compound	space group	case	functional	result
Cr₂Si₅O₁₂	C2/m	-	r2SCAN+U	density 2.64 g/cm³; energy above competing phases 99 meV/atom
Ni₃CuAl₃Si₅	R3m	-	r2SCAN meta-GGA	density 4.66 g/cm³; energy above competing phases 17 meV/atom; cohesive energy 4.73 eV/atom; states at Fermi level 0.20 per eV per atom
MgHg₃O₄	P1̄	-	r2SCAN+rVV10	density 9.86 g/cm³; energy above competing phases 23 meV/atom; cohesive energy 3.00 eV/atom
Tc₃MnRu₃B₃	P6₃mc	-	GGA-PBEsol	density 10.32 g/cm³; states at Fermi level 0.68 per eV per atom
LiZn₂O₂F	Cmc2₁	-	r2SCAN meta-GGA	density 4.51 g/cm³; energy above competing phases 124 meV/atom; cohesive energy 3.85 eV/atom
FeNiSi	Pnma	-	GGA-PBEsol	density 7.31 g/cm³; energy above competing phases 65 meV/atom; states at Fermi level 0.71 per eV per atom
SrGe₂VO₆	C2	-	r2SCAN+U	density 4.75 g/cm³; energy above competing phases 227 meV/atom
Al₂Mo₄O₉	P321	-	r2SCAN+U	density 6.02 g/cm³; energy above competing phases 38 meV/atom
Cu2HgBeO5	P21/c	-	r2SCAN+rVV10	density 6.47 g/cm³; energy above competing phases 75 meV/atom; cohesive energy 4.09 eV/atom
Ti₂RuO₇	P2₁/c	-	r2SCAN+rVV10	density 4.91 g/cm³; energy above competing phases 63 meV/atom; cohesive energy 5.99 eV/atom; states at Fermi level 0.13 per eV per atom
Ti₄NbN₄	I4/m	-	r2SCAN meta-GGA	density 5.89 g/cm³; energy above competing phases 31 meV/atom; cohesive energy 6.63 eV/atom; states at Fermi level 0.43 per eV per atom
(CH₃Cl)₂(Cl₂)	P1̄	-	rev-vdW-DF2	density 1.59 g/cm³; energy above competing phases 167 meV/atom
Al(AsF6)F2	P-1	-	r2SCAN meta-GGA	density 3.32 g/cm³; energy above competing phases 1 meV/atom; cohesive energy 4.23 eV/atom
SrV₂O₄Se₂	P2₁	-	r2SCAN meta-GGA	density 4.46 g/cm³; energy above competing phases 67 meV/atom; cohesive energy 5.30 eV/atom; states at Fermi level 0.19 per eV per atom
Cu₂NiCl₆	C2/m	-	r2SCAN+U	density 3.29 g/cm³; energy above competing phases 26 meV/atom
ZnFeVO₄	Imma	-	r2SCAN+U	density 5.25 g/cm³; energy above competing phases -4 meV/atom
PrZn₃WN₅	P6₃mc	-	r2SCAN meta-GGA	density 6.47 g/cm³; energy above competing phases 177 meV/atom
ScPt₂Ga₄	R3̄m	-	r2SCAN meta-GGA	density 10.22 g/cm³; energy above competing phases 20 meV/atom; cohesive energy 4.61 eV/atom; states at Fermi level 0.18 per eV per atom
AlRuVO5	Cc	-	r2SCAN+U	density 5.44 g/cm³; energy above competing phases 67 meV/atom
Zn₃HfS₅	P3m1	-	r2SCAN+rVV10	density 4.82 g/cm³; energy above competing phases 89 meV/atom; cohesive energy 4.18 eV/atom
Ti₄W₂N₇	P3̄m1	NSP calculation	r2SCAN meta-GGA	density 8.16 g/cm³; cohesive energy 6.48 eV/atom; states at Fermi level 0.348 per eV per atom
Fe₇Sb₁₀O₁₈Br₈	P1̄	-	r2SCAN+U+rVV10	density 5.20 g/cm³; energy above competing phases -9 meV/atom
CaBi2ZrS6	C2/c	-	r2SCAN meta-GGA	density 4.50 g/cm³; energy above competing phases 12 meV/atom; cohesive energy 4.24 eV/atom
Ni₃VO₅	P2₁/m	-	r2SCAN+U	density 5.69 g/cm³; energy above competing phases 18 meV/atom